Calculated properties

InSn4 in Cmmm was studied in r²SCAN, where its resistivity times mean free path along worst axis equals 10.8 ×10⁻¹⁶ Ω m². Within r²SCAN, CrRh$_2$Al$_8$ intermetallic in Immm is found to have a resistivity times mean free path along worst axis of 154 ×10⁻¹⁶ Ω m². Ru$_2$Sc$_2$Si$_2$C in C2/m was studied in r²SCAN, where its resistivity times mean free path along worst axis equals 23.6 ×10⁻¹⁶ Ω m². Within r²SCAN, Ti$_{10}$Ge$_6$C in P-31m is found to have a resistivity times mean free path along worst axis of 40.0 ×10⁻¹⁶ Ω m². Within r²SCAN, CaAu8 in I4/mmm is found to have a resistivity times mean free path along worst axis of 14.1 ×10⁻¹⁶ Ω m². Zr4CuZn in P4/mcc was studied in r²SCAN, where its resistivity times mean free path along worst axis equals 19.8 ×10⁻¹⁶ Ω m². Mg$_2$IrSi (magnesium iridium silicide) in P6$_3$/mmc was studied in r²SCAN, where its resistivity times mean free path along worst axis equals 438 ×10⁻¹⁶ Ω m². Sc$_2$MgGa$_2$ intermetallic in P4/mbm was studied in r²SCAN, where its resistivity times mean free path along worst axis equals 21.9 ×10⁻¹⁶ Ω m². Within r²SCAN+rVV10, YbTc$_2$O$_8$ (ytterbium technetium oxide) in P-3m1 is found to have a resistivity times mean free path along worst axis of 145 ×10⁻¹⁶ Ω m² and a spin polarisation of current of 76 %. Ta13Sn3 in Amm2 was studied in r²SCAN, where its resistivity times mean free path along worst axis equals 18.4 ×10⁻¹⁶ Ω m². Within r²SCAN+rVV10, Ag5Br6 in C2/m is found to have a resistivity times mean free path along worst axis of 266 ×10⁻¹⁶ Ω m². Within r²SCAN, MgZnMn4S8 in C2/m is found to have a resistivity times mean free path along worst axis of 995 ×10⁻¹⁶ Ω m².